We ran r2SCAN+SOC on Ge substituting for Sb in Ti4C2SbP (P-6m2) (1 in 4) and found that its density of electronic states g(E) within roughly 0.4 eV on either side of the Fermi level is 0.440 states/eV per atom.
When Hf substituting for Y in cubic Laves phase YCo2 (Fd-3m) (1 in 8) is calculated with SOGGA11, the density of electronic states g(E) within roughly 0.4 eV on either side of the Fermi level is 1.371 states/eV per atom, the spin polarization near E$_{F}$ is -47.14 %, the total magnetic moment per cell is 13.88 μ_B and the maximum spin magnetic moment on a single atom is 1.020 μ_B.
When a neutral missing Sc atom (10-fold site) in Sc$_{2}$BiO (P4/nmm, no. 129) (calculated in a cell of 32 atoms) is calculated with DFT-LDA, the density of electronic states g(E) within roughly 0.4 eV on either side of the Fermi level is 0.437 states/eV per atom.
When a K-for-Sr substitution in ordered SrPt$_{2}$Ga$_{0.5}$Al$_{1.5}$ (C222, no. 21) (substituted fraction x = 1/6) is calculated with HSE03, the density of electronic states g(E) within roughly 0.4 eV on either side of the Fermi level is 0.371 states/eV per atom.
We ran N12 on a C-for-N substitution in marcasite-type ruthenium dinitride (C doping level: 12.5%) and found that its density of electronic states g(E) within roughly 0.4 eV on either side of the Fermi level is 0.404 states/eV per atom.
When neutral Ni on the Zr site in ZrNbNiP (P2$_{1}$/m, no. 11) (calculated in a cell of 32 atoms) is calculated with DFT (PBEsol), the density of electronic states g(E) within roughly 0.4 eV on either side of the Fermi level is 0.730 states/eV per atom.
When an Al-for-Zn substitution in Ni$_{4}$Cu$_{3}$Zn (I4/mmm, no. 139) (substituted fraction x = 1/4) is calculated with BEEF-vdW, the density of electronic states g(E) within roughly 0.4 eV on either side of the Fermi level is 1.052 states/eV per atom.
When a neutral Rh vacancy (site 2 of 2) in ScZrRh6 (P4/mmm) (32-atom cell) is calculated with DFT (PBEsol), the density of electronic states g(E) within roughly 0.4 eV on either side of the Fermi level is 0.962 states/eV per atom.
We ran rVV10 on Cd substituting for Ag (site 3 of 3) in AgCu (R-3m) (20% Cd) and found that its density of electronic states g(E) within roughly 0.4 eV on either side of the Fermi level is 0.286 states/eV per atom.
When ordered Ba$_{3.5}$Sr$_{0.5}$PdAu$_{3}$ (Fmm2, no. 42) is calculated with DFT (PBEsol), the density of electronic states g(E) within roughly 0.4 eV on either side of the Fermi level is 0.625 states/eV per atom and the enthalpy of mixing ΔH$_{mix}$ from the Pmm2 end members Sr$_{4}$PdAu$_{3}$ and Ba$_{4}$PdAu$_{3}$ is 2.502 meV atom⁻¹.
We ran AM05 on a neutral missing Ge atom (site 2 of 3) in Sn$_{2}$Si$_{4}$C$_{3}$Ge$_{3}$ (Pm, no. 6) (calculated in a cell of 24 atoms) and found that its density of electronic states g(E) within roughly 0.4 eV on either side of the Fermi level is 0.213 states/eV per atom.
We ran HISS on neutral Ge on the Al site in EuAl$_{2}$Ge$_{2}$ (P$\bar{3}$m1, no. 164) (calculated in a cell of 30 atoms) and found that its density of electronic states g(E) within roughly 0.4 eV on either side of the Fermi level is 0.110 states/eV per atom, its spin polarization near E$_{F}$ is 19.38 %, its total magnetic moment per cell is 42.17 μ_B and its maximum spin magnetic moment on a single atom is 6.941 μ_B.
When a Ni-for-vanadium substitution in MgV$_{2}$O$_{4}$ (I4$_{1}$/amd, no. 141) (substituted fraction x = 1/8) is calculated with r2SCAN meta-GGA, the density of electronic states g(E) within roughly 0.4 eV on either side of the Fermi level is 0.458 states/eV per atom, the spin polarization near E$_{F}$ is -10.86 % and the maximum spin magnetic moment on a single atom is 1.639 μ_B.
When Sc6ZnBi2 (P-62m) is calculated with r2SCAN+SOC, the density of electronic states g(E) within roughly 0.4 eV on either side of the Fermi level is 1.157 states/eV per atom.
We ran r2SCAN meta-GGA on Ga$_{3}$Al$_{2}$N$_{4}$P (Cm, no. 8) and found that its density of electronic states g(E) within roughly 0.4 eV on either side of the Fermi level is 0.063 states/eV per atom.
When an As-for-P substitution (next to 6 Rh and 3 Ti) in TiRhP (P31m, no. 157) (substituted fraction x = 1/9) is calculated with r2SCAN+D3(BJ)-ATM, the density of electronic states g(E) within roughly 0.4 eV on either side of the Fermi level is 0.600 states/eV per atom.
When a neutral Mg interstitial in Mg2Zr4CN (P-3m1) (32-atom cell) is calculated with r2SCAN meta-GGA, the density of electronic states g(E) within roughly 0.4 eV on either side of the Fermi level is 0.557 states/eV per atom.
We ran AM05 on Te substituting for Se in YScSe2 (R-3m) (1 in 14) and found that its density of electronic states g(E) within roughly 0.4 eV on either side of the Fermi level is 0.576 states/eV per atom.
When Ba2PtSi (R3m) is calculated with HSE06 hybrid DFT, the density of electronic states g(E) within roughly 0.4 eV on either side of the Fermi level is 0.603 states/eV per atom.
We ran GFN1-xTB (tight binding) on NbWS$_{3}$Se (Pm, no. 6) and found that its density of electronic states g(E) within roughly 0.4 eV on either side of the Fermi level is 0.607 states/eV per atom.
We ran r2SCAN meta-GGA on ZrFeNi3Pd (R3m) and found that its density of electronic states g(E) within roughly 0.4 eV on either side of the Fermi level is 0.782 states/eV per atom, its spin polarization near E$_{F}$ is -52.22 % and its maximum spin magnetic moment on a single atom is 3.153 μ_B.
We ran DFT (PBEsol) on MoPd2Au2 (P-3m1) and found that its density of electronic states g(E) within roughly 0.4 eV on either side of the Fermi level is 0.723 states/eV per atom.
When neutral C in an interstitial position in chromium monosilicide (P4/nmm, no. 129) (calculated in a cell of 32 atoms) is calculated with DFT (PBEsol), the density of electronic states g(E) within roughly 0.4 eV on either side of the Fermi level is 0.463 states/eV per atom.
When neutral Co on the Pt site (next to 4 Fe, 4 Ni and 4 Pt) in Fe$_{2}$CoPt$_{3}$Ni$_{2}$ (Pmmm, no. 47) (calculated in a cell of 32 atoms) is calculated with r2SCAN meta-GGA, the density of electronic states g(E) within roughly 0.4 eV on either side of the Fermi level is 0.468 states/eV per atom, the spin polarization near E$_{F}$ is -44.06 %, the total magnetic moment per cell is 45.91 μ_B and the maximum spin magnetic moment on a single atom is 3.349 μ_B.
We ran OFR2 on Lu5ScRu4Al2 (I4/mmm) and found that its density of electronic states g(E) within roughly 0.4 eV on either side of the Fermi level is 0.543 states/eV per atom.
We ran DFT (PBEsol) on RhPtCu2 (P4/mmm) and found that its density of electronic states g(E) within roughly 0.4 eV on either side of the Fermi level is 1.355 states/eV per atom.
We ran r2SCAN meta-GGA on Nb$_{3}$Mo$_{3}$PtAl (R3, no. 146) and found that its density of electronic states g(E) within roughly 0.4 eV on either side of the Fermi level is 1.016 states/eV per atom.
When a neutral missing As atom (site 1 of 2) in Sc$_{2}$As (P$\bar{6}$2m, no. 189) (calculated in a cell of 27 atoms) is calculated with r2SCAN meta-GGA, the density of electronic states g(E) within roughly 0.4 eV on either side of the Fermi level is 1.051 states/eV per atom.
We ran HISS on neutral B in an interstitial position in PdCuSn$_{4}$ (Fmmm, no. 69) (calculated in a cell of 24 atoms) and found that its density of electronic states g(E) within roughly 0.4 eV on either side of the Fermi level is 0.324 states/eV per atom.
When perovskite LaNiO$_{3}$ (R$\bar{3}$c, no. 167) is calculated with DFT (PBEsol) (remark: doubtful), the density of electronic states g(E) within roughly 0.4 eV on either side of the Fermi level is 0.423 states/eV per atom, the maximum spin magnetic moment on a single atom is 0.000 μ_B and the spin polarization near E$_{F}$ is -18.11 %.
When a Ni-for-Ru substitution (next to 6 Ru and 8 Zr) in Zr$_{2}$Ru$_{3}$In (P4/mmm, no. 123) (substituted fraction x = 1/12) is calculated with DFT (PBEsol), the density of electronic states g(E) within roughly 0.4 eV on either side of the Fermi level is 0.424 states/eV per atom.
We ran r2SCAN-L on a neutral missing Zr atom in ZrAuCu$_{4}$ (F$\bar{4}$3m, no. 216) (calculated in a cell of 24 atoms) and found that its density of electronic states g(E) within roughly 0.4 eV on either side of the Fermi level is 0.466 states/eV per atom.